First-principles data

* clean Mo(110), ordered monolayer of the carboxylic acid C3H6O2 (R-COOH → RCOO* + ½ H2, R = ethyl), 3.58 × 10¹⁴ molecules/cm², 1 per cell: rev-vdW-DF2 (remark: this kind of calculation missed its lab check; such changes were mostly too negative; a carboxylate has bent over, and binds through its carbon too) change in work function on coating -0.95 eV
* unfunctionalized TiN(100), ordered monolayer of the thiol C18H38S (R-SH → RS* + ½ H2, R = octadecyl), 4.48 × 10¹⁴ molecules/cm², 2 per cell: rev-vdW-DF2 (remark: this kind of calculation missed its lab check; such changes were mostly too negative) change in work function on coating 0.87 eV
* pristine (1̄11) facet of monoclinic-phase HfO₂, ordered monolayer of the thiol C2H6S (R-SH → RS* + H*, R = ethyl, H* on a surface anion), 2.29 × 10¹⁴ molecules/cm², 1 per cell: BEEF-vdW on rev-vdW-DF2 geometries (remark: this kind of calculation missed its lab check; such changes were mostly too negative) change in work function on coating (the step in the vacuum level, with no band bending) -0.71 eV
* bare α-Al₂O₃(0001) slab, ordered monolayer of the amine C6H7N (R-NH2 → RNH2*, R = phenyl), 3.41 × 10¹⁴ molecules/cm², 2 per cell: rev-vdW-DF2 (remark: this kind of calculation missed its lab check; such changes were mostly too negative) change in work function on coating (the step in the vacuum level, with no band bending) -1.84 eV
* clean Cu(100), ordered monolayer of the phosphonic acid C12H27O3P (R-PO(OH)2 → RPO3H* + ½ H2, R = dodecyl), 5.26 × 10¹⁴ molecules/cm², 2 per cell: r²SCAN+rVV10 on rev-vdW-DF2 geometries (remark: this kind of calculation missed its lab check; such changes were mostly too negative; a proton has passed between the heads, so the equation gives their average form) change in work function on coating -0.86 eV
* silanol-terminated alpha-quartz SiO₂(0001) (9.7 OH nm⁻², all geminal), ordered monolayer of the aminosilane C16H21NSi (O-H* + R-SiMe2(NMe2) → O-SiMe2R* + HNMe2, R = biphenyl-4-yl), 2.44 × 10¹⁴ molecules/cm², 2 per cell: rev-vdW-DF2 (remark: this kind of calculation missed its lab check; such changes were mostly too negative; includes a rearrangement of the surface) change in work function on coating (the step in the vacuum level, with no band bending) -0.47 eV
* clean Ta(110), ordered monolayer of the thiol C2H6S (R-SH → RS* + ½ H2, R = ethyl), 3.72 × 10¹⁴ molecules/cm², 2 per cell: r²SCAN+rVV10 on rev-vdW-DF2 geometries (remark: this kind of calculation missed its lab check; such changes were mostly too negative) change in work function on coating -2.30 eV
* unfunctionalized Cu₂O(111), ordered monolayer of the thiol C8H18S (R-SH → RS* + H*, R = octyl, H* on a surface anion), 3.23 × 10¹⁴ molecules/cm², 1 per cell: r²SCAN+rVV10 on rev-vdW-DF2 geometries (remark: this kind of calculation missed its lab check; such changes were mostly too negative; a non-stoichiometric surface may be more stable; includes a rearrangement of the surface) change in work function on coating (the step in the vacuum level, with no band bending) -1.28 eV
* bare anatase TiO2(101), ordered monolayer of the sulfonic acid C4H10O3S (R-SO3H → RSO3* + H*, R = butyl, H* on a surface anion), 3.45 molecules per nm², 2 per cell: r²SCAN+rVV10 on rev-vdW-DF2 geometries (remark: this kind of calculation missed its lab check; such changes were mostly too negative) change in work function on coating (the step in the vacuum level, with no band bending) -0.95 eV
* clean Ru(0001), ordered monolayer of the phosphonic acid C8H19O3P (R-PO(OH)2 → RPO3* + H2, R = octyl), 3.17 × 10¹⁴ molecules/cm², 1 per cell: r²SCAN+rVV10 on rev-vdW-DF2 geometries (remark: this kind of calculation missed its lab check; such changes were mostly too negative) change in work function on coating -0.90 eV
* clean W(110), ordered monolayer of the carboxylic acid C11H5F17O2 (R-COOH → RCOO* + ½ H2, R = 1H,1H,2H,2H-perfluorodecyl), 3.54 × 10¹⁴ molecules/cm², 1 per cell: optB88-vdW on rev-vdW-DF2 geometries (remark: this kind of calculation missed its lab check; such changes were mostly too negative; noisy by about 0.05 eV; a carboxylate has bent over, and binds through its carbon too) change in work function on coating 0.88 eV
* bare Co(0001), ordered monolayer of the phosphonic acid C12H27O3P (R-PO(OH)2 → RPO3* + H2, R = dodecyl), 3.81 molecules per nm², 1 per cell: optB88-vdW on rev-vdW-DF2 geometries (remark: this kind of calculation missed its lab check; such changes were mostly too negative; noisy by about 0.05 eV) change in work function on coating -0.81 eV
* bare wurtzite ZnO(10-10), ordered monolayer of the phosphonic acid C7H9O3P (R-PO(OH)2 → RPO3H* + H*, R = benzyl, H* on a surface anion), 2.39 × 10¹⁴ molecules/cm², 2 per cell: r²SCAN+rVV10 on rev-vdW-DF2 geometries (remark: this kind of calculation missed its lab check; such changes were mostly too negative; protons moved, so the layer isn't quite the equation's product) change in work function on coating (the step in the vacuum level, with no band bending) -0.56 eV
* clean Ag(111), ordered monolayer of the thiol C8H18S (R-SH → RS* + ½ H2, R = octyl), 5.56 × 10¹⁴ molecules/cm², 2 per cell: optB88-vdW on rev-vdW-DF2 geometries (remark: this kind of calculation missed its lab check; without the metal adatoms that real thiolates bind; such changes were mostly too negative; noisy by about 0.05 eV) change in work function on coating -0.90 eV